Ir2In5 (P63/mmc, no. 194)
functional: r2SCAN
net moment: 0.0 μB/atom

Ti5Al2Sn (I4/mmm, no. 139)
functional: PBEsol
mean surface energy of the equilibrium shape: 1.84 J/m²
flatness of the equilibrium shape: 1
elongation of the equilibrium shape: 1.02
sphericity of the equilibrium shape: 0.93
formation energy of a 5 nm particle: -0.122 eV per atom

ZrCoBC (P4/nmm, no. 129)
functional: r2SCAN
volume: 11 Å³/atom

Zr2Ti3Ge4 (P21/c), (20-1) surface
functional: r2SCAN
surface energy: 2.0 J/m2

MgSnAsP(012) surface (I212121, no. 24)
functional: r2SCAN
surface energy: 0.8 J/m2

LiDyPd6O8 (Pm-3, no. 200)
functional: r2SCAN
density: 8.25 g/cm³
energy above competing phases: 7 meV/atom
states at Fermi level: 0.14 per eV per atom

SrAlTaO5 (C2/c, no. 15)
functional: HSE06
theoretical least direct gap: 5.63 eV

Ca8Mn8VSi7O32 (Cm, no. 8)
functional: HSE06
energy of formation: -2.8 eV/atom

luzonite-type InGa3P4 (P-43m)
functional: r2SCAN
electronic permittivity by r2SCAN: 9.54

Li3Tm4Te8(10-12) surface (P-3m1, no. 164)
functional: r2SCAN+rVV10
surface energy: 0.5 J/m2

Ba3SnO5 (Amm2)
functional: the study of doping limits (r2SCAN, against HSE06's band edges)
p-type doping limit above the valence-band top: 0.63 eV

Y3AlS6 (Cmc21, no. 36)
functional: r2SCAN+rVV10
bulk modulus: 72 GPa

FeCo10B3(100) surface (Fm-3m, no. 225)
functional: r2SCAN
surface energy: 2.7 J/m2

In7GaTe4Se16 (I-4, no. 82)
functional: r2SCAN+rVV10
shear modulus: 19 GPa
Young's modulus: 45 GPa

Hf15TaC8N8 (P1, no. 1)
functional: LDA
volume: 12 Å³/atom

Lu5Te7 (C2/m, no. 12)
functional: r2SCAN
bulk modulus: 55 GPa

Ti2CBi (P63/mmc)
functional: r2SCAN
density: 8.27 g/cm³
energy above competing phases: 61 meV/atom
cohesive energy: 5.43 eV/atom
states at Fermi level: 0.75 per eV per atom

Ag2HgSiSe3S (Pmn21, no. 31), elements: metals
functional: r2SCAN+rVV10
energy of the cheapest swap of two unlike atoms: 0.13 eV

Sr5Cu2O8(101) surface (I4/mmm, no. 139)
functional: r2SCAN
adsorption energy of whole H2 in r2SCAN: -0.10 eV

La2Pd2In (P4/mbm, no. 127)
functional: r2SCAN
net moment: 0.0 μB/atom

Cd2SnSiP4 (I-4, no. 82)
functional: QSGW with the vertex
band gap by QSGW with the vertex: 1.98 eV
least direct gap by QSGW with the vertex: 1.98 eV

BaSn2Bi (Cm)
functional: r2SCAN+rVV10
net moment: 0.0 μB/atom

CaYBiSe4 (P2/m, no. 10)
functional: HSE06
theoretical band gap: 1.7 eV

Mg3Ni2Ga (Fd-3m, no. 227)
functional: r2SCAN
shear modulus: 57 GPa
Young's modulus: 140 GPa